Simulation summary

Formula & Symmetry & System & Functional & Lattice thermal conductivity within one 100 nm grain (a) [W/(m K)] & Lattice thermal conductivity within one 100 nm grain (b) [W/(m K)] & Lattice thermal conductivity within one 100 nm grain (c) [W/(m K)] \\
\hline
Sr3YIrO6 & R-3c & at 300 K & DFT (r2SCAN) & 3.2 & 3.2 & 5.6 \\
PbCuAsO$_{4}$ & P$\bar{1}$ & evaluated at temperature T = 600 K & DFT (r2SCAN) & 0.95 & 0.78 & 0.91 \\